Computed values

crystal & space group & system & functional & remark & result & measured \\
\hline
ordered Hf$_{0.5}$Zr$_{0.5}$As$_{0.5}$P$_{0.5}$ & P$\bar{6}$m2 & - & LDA & - & mean atomic volume 18.2 A^3/atom & - \\
ordered LaAl$_{0.5}$Ga$_{0.5}$O$_{3}$ & R$\bar{3}$ & - & HSE06 & - & theoretical energy gap 5.94 eV & - \\
BaPbSc$_{4}$O$_{8}$ & Pm & - & SevenNet-l3i5 (machine-learned potential) & - & formation energy -2.95 eV per atom & - \\
C$_{14}$H$_{14}$N$_{4}$O$_{4}$ & P$\bar{1}$ & - & HISS & - & theoretical energy gap 3.80 eV & - \\
NbCu$_{2}$ & Immm & - & revTPSS & doubtful & DOS within ~0.2 eV of E$_{F}$ 0.549 states/eV per atom; average v$_{F}$ 3.880 10⁵ m/s & - \\
C$_{4}$H$_{12}$Br$_{4}$FeP & F$\bar{4}$3m & at p = 2 GPa & HISS & - & net magnetization 0.23 Bohr magnetons per atom & - \\
BaCr$_{2}$O$_{5}$ & Pmmn & +1.5% strain applied along the [001] axis & HSE06 & - & net magnetization 0.00 Bohr magnetons per atom & - \\
LuMnRh$_{2}$ & Pmmm & - & PET-OMat-S (machine-learned potential) & - & Hill shear modulus 62.28 GPa; isotropic Young's modulus in the Voigt–Reuss–Hill (VRH) scheme 161.7 GPa; highest Gamma-point phonon wavenumber of the calculated cell 195.7 cm-1; Voigt-Reuss-Hill Poisson ratio ν$_{VRH}$ 0.298; longitudinal acoustic velocity (polycrystalline average) 4.415 km/s; S-wave velocity of the polycrystalline material 2.370 km/s & - \\
URuSn$_{5}$ & P4/mmm & - & PBEsol & - & S-wave velocity of the polycrystalline material 2.152 km/s; Debye temperature from elastic constants 253.3 K & - \\
ScB$_{4}$Sb$_{5}$ & I$\bar{4}$ & - & HSE06 & - & crystallographic density D$_{x}$ 5.537 g cm⁻³; average nearest-neighbor distance 2.352 angstrom; lattice parameter along the a axis 8.578 angstrom; unit-cell edge length c 5.682 angstrom; average distance from the Sb site to its first coordination shell 2.316 angstrom & - \\
NaCl-type MgSe & - & - & PBEsol & - & crystallographic density D$_{x}$ 4.242 g cm⁻³; average nearest-neighbor distance 2.724 angstrom; lattice parameter along the a axis 5.448 angstrom; mean Mg-site bond distance (CN = 6) 2.724 angstrom & density 4.2 g/cm³ (rock salt), a = 5.45 Å (rock-salt, 298 K) \\
C$_{16}$H$_{28}$N$_{2}$S$_{2}$Zn & C2 & - & HSE06+D3 & - & average distance from the S site to its first coordination shell 1.706 angstrom & - \\
Th4N2Bi2SO & C222 & +1.5% biaxial strain in the (100) plane & M06-HF & - & theoretical energy gap 5.00 eV & - \\
Sc$_{5}$InGaN$_{7}$ & R3m & - & PET-OMat-S (machine-learned potential) & without LO-TO splitting & top zone-centre optical mode 631 cm-1 & - \\
In$_{3}$PAsSb & Pm & - & r2SCAN & - & mean atomic volume 29.7 A^3/atom & - \\
Ti$_{2}$MnFeIr$_{2}$Al$_{2}$ & P$\bar{4}$m2 & - & MS0 & - & DOS within ~0.2 eV of E$_{F}$ 0.431 states/eV per atom; spin polarization around the Fermi energy -87.06 %; largest atomic spin magnetic moment 1.001 μB & - \\
Li$_{12}$As$_{2}$BiP & Imm2 & -2.4% strain applied along the [010] axis & PET-OMAD-S (machine-learned potential) & - & energy relative to the unstrained structure 2.794 meV atom⁻¹; longitudinal stress in uniaxial tension (+) or compression (−) -2.321 GPa & - \\
1T-TiSe2 & P-3m1 & at 0.5 GPa & HSE06+D3(BJ) & - & DOS within ~0.2 eV of E$_{F}$ 0.145 states/eV per atom; Hill shear modulus 38.87 GPa; isotropic Young's modulus in the Voigt–Reuss–Hill (VRH) scheme 92.74 GPa; C11 137.0 GPa; C12 28.58 GPa; C13 18.77 GPa & TiSe2 (trigonal, P-3m1) at ambient pressure: C11 120 GPa (single crystal, inelastic neutron scattering), C12 42 GPa (single crystal, inelastic neutron scattering) \\
H$_{4}$FeO$_{2}$Br$_{2}$ & C2/m & magnetic configuration: parallel & r2SCAN & - & net magnetization 0.44 Bohr magnetons per atom & - \\
BeZn2Se2Te & P3m1 & - & PBEsol & - & m$_{e}$* 0.12 m_0 & - \\
Hf$_{3}$Si$_{3}$N$_{8}$ & R3 & +4.5% (0001) biaxial strain, out-of-plane dimension fixed & PBEsol & - & average nearest-neighbor distance 1.828 angstrom; smallest first-neighbour distance of nitrogen 1.729 angstrom; longest N bond length in the first coordination shell 1.986 angstrom & - \\
Mn$_{6}$ZnGeN$_{2}$ & P4/mmm & - & MACE-MPA-0 (machine-learned potential) & - & B$_{0}$ 126 GPa & - \\
ordered Ti$_{2}$InSn$_{2.5}$Ge$_{0.5}$ & Cm & - & r2SCAN & - & DOS within ~0.4 eV of E$_{F}$ 0.456 states/eV per atom & - \\
MgTiSi2O7 & C2 & - & PBEsol & - & threshold energy for strong absorption (10 per micrometer) 3.514 eV; reflectivity at 589 nm 12.61 %; optical constant n at 589 nm 2.102; imaginary part of the refractive index at 589 nm 0.000; optical constant n at 193 nm 1.942; imaginary part of the refractive index at 193 nm 0.733 & - \\